First-principles data

According to r²SCAN + spin-orbit coupling, p-type conduction in Ca3Ni7B2 [R-3m] (remark: The undoped crystal's own electrons and holes change the coefficient by 10 μV/K or more up to 10²¹ per cm³ at 300 K, up to 10²¹ at 600 K and up to 10²¹ at 900 K, and the second set's often at heavier doping and lower temperature too. Those values, of which some even have their sign reversed, hang on the overlap, and on giving electrons and holes the same relaxation time. r2SCAN can close a real gap. HSE06 gives these bands no gap) has a thermoelectric power (TEP) at 300 K with doping of 1e+18 per cubic centimetre of -20 μV/K, a thermoelectric power (TEP) at 300 K with doping of 1e+19 per cubic centimetre of -19 μV/K, a thermoelectric power (TEP) at 300 K with doping of 1e+20 per cubic centimetre of -18 μV/K and a thermoelectric power (TEP) at 300 K with doping of 1e+21 per cubic centimetre of 2 μV/K.